Computed values

Within r2SCAN meta-GGA, vacancy-mediated migration of Co in cubic OsAl in Pm3̄m (substituting for Os, as a complex with a vacant Os site) is found to have a Bader charge of Co (at the transition state) of -1.15 e, a magnetic moment of Co (at the transition state) of 0 μB, a relaxation volume (at the transition state) of -1.6 Å³, a shortest Co-Al distance (at the transition state) of 2.38 Å and a shortest Co-Os distance (at the transition state) of 2.93 Å.

Within HSE06 hybrid DFT, V_O + F near the interface of a-Al₂O₃ on a-SiO₂ (a-SiO₂ side of interface 1, d = 0.5 Å) (remark: one site in one model) is found to have a net spin moment (charge state 0) of 1 μB, a length of the F atom's shortest bond, to Si (charge state 0) of 1.591 Å, an intrinsic atomic orbital (IAO) charge of the F atom (charge state 0) of -0.47 e and a largest Hirshfeld spin of one atom, on Al (charge state 0) of 0.28 μB.

the reaction MoI4* → MoI3* + I* on Mo(110) precovered with 7.1 CH3 per nm² (1.12 nm² cell) was studied in r²SCAN+rVV10//rev-vdW-DF2 (remark: the same calculation in rev-vdW-DF2 missed its lab check on clean surfaces' barriers; the layer rearranges into a higher form than its reference, and a lower one may exist; an adsorbed state may be short-lived), where its activation barrier from the adsorbed reactant equals 0.45 eV.

Tc on Zn's site in zincite (ZnO) (charge +1, spin 2, about Cs symmetry, nucleus: O with 3 Zn at 2.02 to 2.04 Å and 1 Tc at 2.05 Å, 2.05 Å from the atom with the most spin) was studied in r²SCAN on HSE06 geometries (remark: in a test radical the isotropic part was over 25% off the all-electron value), where its isotropic ¹⁷O hyperfine coupling a equals -3.76 MHz and its axial ¹⁷O hyperfine coupling b (A∥ = a + 2b) equals 2.10 MHz.

The ligand transfer F* + Ga(NMe2)3 → NMe2* + GaF(NMe2)2, which hands NMe2 to a top Ga atom (originally bonded to 3 F and 2 O) on fluorinated β-phase Ga₂O₃(010) with 11.6 F per square nanometre (1.37 nm² slab cell) was studied in r²SCAN+rVV10 (remark: the surface is metastable, as it has a lower form), where its Bader charge of the reacting F atom at the transition state equals -0.73 e and its Bader charge of the reacting N atom at the transition state equals -1.18 e.

Within r²SCAN+rVV10//rev-vdW-DF2, the reaction H2* + I* → HI* + H* on Al/Cu-terminated η2-CuAl(001) (axes b < c < a) (remark: the same calculation in rev-vdW-DF2 missed its lab check) is found to have an activation barrier from the separately adsorbed reactants of 1.46 eV.

gaseous Hf(SiH3)(NMe2)3⁻ (doublet, anion of: tris(dimethylamido)(silyl)hafnium) was studied in ωB97X-D3(BJ) (remark: the ion is at best metastable), where its Hf-Si distance equals 2.714 Å, its shortest Hf-N distance (center to ligand) equals 2.078 Å, its longest Hf-N distance (center to ligand) equals 2.100 Å, its smallest N-Hf-N angle equals 105 degrees, its largest N-Hf-N angle equals 109 degrees and its smallest N-Hf-Si angle equals 95 degrees.

An O atom (bonded to 1 In and 2 Ga; 3.21 Å from the defect) at an O vacancy (charge +2; the missing O was bonded to 1 In and 2 Ga; nearest metals Ga at 1.7 Å, Ga at 2.3 Å, In at 2.5 Å, Ga at 3.0 Å and Ga at 3.2 Å) in amorphous In-Ga-O with In:Ga = 1:5 was studied in r2SCAN meta-GGA (remark: such values missed their lab check; a learned potential made the glass; the sign means little, as η is near 1), where its quadrupole coupling C_Q of ¹⁷O equals -4.68 MHz and its field-gradient asymmetry η equals 0.94.

Within PBEsol ΔSCF on r²SCAN+rVV10 geometries, a Cl atom (bonded to Nb; Cl-Nb 2.26 Å) of intact adsorbed NbCl5 on Si(100)-(2×1):H with H–Si–Si–H dimers (θ = 0.85 nm⁻²) (remark: not checked against measurements; less sure, as electrons probably drifted into a level that the hole pulls down) is found to have a core-level Cl 2p3/2 binding-energy shift (relative to Cl bonded to Nb in gaseous NbCl5, a mean over 5 such atoms) of -1.52 eV.

Within HSE06 hybrid DFT, trivalent Si center back-bonded to two Si atoms and one O atom near the Si(001)/HfSiO₄ interface (0.7 Å into the Si from interface 1, the upper (001) face of Si against HfSiO4, total charge 0, reaction: Si-H + HCl → Si-Cl + H2) (remark: one path at one site in one model; not checked against measurements) is found to have a forward barrier of 0.72 eV.

Within LAK on r²SCAN geometries, an O atom (bonded to 1 In, 2 Ga and 1 Zn; 3.29 Å from the defect) at an O vacancy holding one H (charge +1; as H on metal; the missing O was bonded to 2 In, 1 Ga and 1 Zn; nearest metals In at 2.0 Å, In at 2.1 Å, Ga at 2.7 Å, Zn at 2.9 Å and Zn at 3.0 Å) in amorphous InGaZnO_x (In/Ga/Zn molar ratio 3/2/1) (remark: such values missed their lab check; a learned potential made the glass) is found to have a quadrupole coupling C_Q of ¹⁷O of 1.75 MHz.

aluminum vacancy near the Al₂O₃/Al₀.₂₅Ga₀.₇₅N(0001) interface (4.1 Å into the Al0.25Ga0.75N from interface 2, the N face, (000-1), of Al0.25Ga0.75N against Al2O3, at a site bonded to 4 N, Fermi level at the VBM of Al0.25Ga0.75N, against fcc Al) was studied in r2SCAN meta-GGA (remark: one site in one model; not checked against measurements), where its formation energy (charge 0) equals 9.34 eV, its formation energy (charge -1) equals 10.38 eV, its formation energy (charge -2) equals 11.89 eV and its formation energy (charge -3) equals 13.83 eV.

Within HSE06 ΔSCF on r²SCAN+rVV10 geometries, a C atom (bonded to 3 H and C) of intact adsorbed EtOH on hydroxylated α-Al₂O₃(11̄02) (4.1 terminal OH/nm², 4.1 bridging OH/nm²) (θ = 0.82 nm⁻²) (remark: not checked against measurements) is found to have a core-level C 1s binding-energy shift (relative to C bonded to 3 H and C in gaseous EtOH) of -0.39 eV.

H₂ dissociation (H₂* → 2 H*) on Ir(111) with 7.8 preadsorbed CO per nm² (slab cell with a surface area of 1.03 nm²) was studied in rev-vdW-DF2 (remark: DFT didn't follow the whole path), where its H-H distance in the transition state (breaking bond) equals 0.77 Å, its magnitude of the transition state's imaginary frequency (rigid slab) equals 379 cm-1, its net Bader charge on the adsorbate in the transition state equals 0.03 e and its zero-point correction to the forward barrier equals 0.02 eV.

the reaction 7/2 [Al(N(CH3)2)3]2(g) + [NiCl2]2(g) → Ni2Al3(s) + 4 Al(N(CH3)2)2Cl(g) + 13 CH3NCH2(g) + 13/2 H2(g) was studied in r²SCAN+rVV10//rev-vdW-DF2 (remark: this method missed its lab check, putting depositions too far uphill), where its electronic reaction energy equals 19.09 eV, its reaction free energy with each gas at 1 bar (200 °C) equals 2.23 eV, its reaction free energy with each gas at 1 bar (300 °C) equals -0.76 eV and its reaction free energy with each gas at 1 bar (400 °C) equals -3.75 eV.

Within ωB97X-D3(BJ), the gas-phase abstraction Ru(p-cymene)(1,3-cyclohexadiene) + CH₃ → Ru(cyclo[C(C(CH₃)₂)CHCHC(CH₃)CHCH])(1,3-cyclohexadiene) + CH₄ (chd: 1,3-cyclohexadiene, cymene: p-cymene) is found to have a reaction entropy at 298 K and 1 bar of 3.9 J/(mol K) and a zero-point contribution to the reaction enthalpy of 2.5 kJ/mol.

Within r2SCAN meta-GGA, an In atom (bonded to 4 O; 3.71 Å from the defect) at interstitial H (charge -1; as H on metal; nearest metals Zn at 1.6 Å, Zn at 1.7 Å, Zn at 2.8 Å, Zn at 3.1 Å and Zn at 3.2 Å) in amorphous In-Zn-O with In:Zn = 1:3 (remark: not checked against measurements; a learned potential made the glass; usually not the lowest form at this charge; includes a lasting rearrangement of the glass; without the cell's charged background, about 0.2 eV higher per unit of positive charge; with the core hole its sign may differ) is found to have an initial-state In 1s binding-energy shift (relative to its element's mean in the defect-free film) of 0.39 eV and an initial-state In 1s binding-energy shift (relative to the same atom without the defect) of 0.14 eV.

Within PBE0-D3(BJ)//ωB97X-D3(BJ), gaseous YCl2(OtBu) (name: (tert-butoxo)dichloroyttrium) (remark: not checked against measurements) is found to have a vertical ionization energy of 9.77 eV, an adiabatic ionization energy of 9.11 eV, a vertical electron affinity of 1.00 eV, an adiabatic electron affinity of 1.12 eV and an anion vertical detachment energy of 1.34 eV.

Within r2SCAN meta-GGA, an O atom (bonded to 1 In, 2 Ga and 1 Zn; 3.62 Å from the defect) at interstitial H (charge +1; as a hydroxyl; nearest metals Zn at 2.4 Å, Zn at 2.4 Å, Zn at 2.5 Å, In at 2.8 Å and Ga at 2.8 Å) in amorphous InGaZnO_x (In/Ga/Zn molar ratio 1/3/6) (remark: not checked against measurements; a learned potential made the glass; includes a lasting rearrangement of the glass; without the cell's charged background, about 0.2 eV higher per unit of positive charge; with the core hole its sign may differ) is found to have an initial-state O 1s binding-energy shift (relative to its element's mean in the defect-free film) of 0.25 eV and an initial-state O 1s binding-energy shift (relative to the same atom without the defect) of 0.06 eV.

Within r²SCAN+rVV10, NO on the aminated (001) surface of monoclinic HfO₂, carrying 3.8 bridging NH₂ and 3.8 bridging OH groups per nm² (molecular adsorption, coverage 0.95 nm⁻²) (remark: not checked against measurements; the surface is metastable, as it has a lower form) is found to have an adsorption energy (negative if bound) of -0.46 eV.

A Ga atom (neighbours O at 1.82, 1.84 and 1.85 Å; H at 1.64 Å; nearest metal Zn at 2.89 Å; 1.64 Å from the defect) at an O vacancy holding one H (charge +1; as H on metal; the missing O was bonded to 1 Ga and 3 Zn; nearest metals Ga at 1.7 Å, Zn at 2.0 Å, Zn at 2.3 Å, Zn at 2.4 Å and Zn at 3.4 Å) in amorphous Ga-Zn-O with Ga:Zn = 1:5 was studied in r2SCAN meta-GGA (remark: not checked against measurements; a learned potential made the glass; without the cell's charged background, about 0.2 eV higher per unit of positive charge; with the core hole its sign may differ), where its initial-state Ga 1s binding-energy shift (relative to its element's mean in the defect-free film) equals 0.35 eV and its initial-state Ga 1s binding-energy shift (relative to the same atom without the defect) equals 0.91 eV.

Within r²SCAN molecular dynamics, the recoil ejection of O from the surface of clean Cu₂O(111) surface (outward normal impulse on the oxygen atom, bound to the surface via 3 copper neighbors and recessed 0.01 Å from the highest atom, 1.24 nm² simulation cell at 0 K) (remark: not checked against measurements; from the kinematics of one elastic head-on hit from behind, so not a sputtering threshold) is found to have a minimum He ion energy to give the threshold recoil of 10.9 eV, a minimum Ne ion energy to give the threshold recoil of 7.10 eV, a minimum Ar ion energy to give the threshold recoil of 8.58 eV, a minimum Kr ion energy to give the threshold recoil of 13.0 eV, a minimum Xe ion energy to give the threshold recoil of 18.1 eV and a minimum electron energy to give the threshold recoil of 48.8 keV.

Within rev-vdW-DF2, the AlI₃ adsorbate on the IrAl(110) slab with mixed Al–Ir termination and a pre-existing adlayer of 2.9 CH₂CHCH₂ units per nm² (slab cell with a surface area of 1.02 nm²) (remark: this method missed its lab check on clean surfaces; it may split as it lands) is found to have a change in adsorption energy from the clean surface (positive if weaker) of 0.69 eV.

Within DD-RSH-CAM, a Cr interstitial defect (Crᵢ) in tetragonal ordered Ga₀.₅Al₀.₅Sb in P4̄m2 (ordered phase of the alloy) (remark: this charge state isn't settled) is found to have a distance from the Cr atom to its nearest neighbour, Ga (charge +1) of 2.73 Å.